formula	symmetry	functional	density of states within about 0.4 eV of the Fermi level [states/eV per atom]
tetragonal Ir₂RuNb	P4/mmm	HISS	0.398
orthorhombic RhIrLaAs₂	Cmme	r2SCAN meta-GGA	0.571